Simulation summary

crystal, symmetry, theory, result
In4AlSbP4, Imm2, PET-OMAD-S (machine-learned potential), VRH shear modulus G 29.52 GPa; Hill Young's modulus E_H 76.41 GPa; highest Γ-point phonon frequency of the simulation cell 410.7 cm^-1; ΔH_mix relative to In4AlSb5 (Imm2) and In4AlP5 (Imm2) 25.17 meV/atom; Poisson's ratio from the Hill-averaged bulk and shear moduli 0.294; empirically estimated Vickers hardness 4.457 GPa
NbIrCuAl, F-43m, HISS, lowest ω_opt(Γ) (< 0 if imaginary) 109.2 cm^-1
tetragonal Na2N3Br, "P4/mbm, #127", HSE06, cell volume per atom 17.4 Å^3/atom
orthorhombic Ni3Pd3In2Sn4, "Imm2, #44", HSE06, formation enthalpy -0.46 eV/atom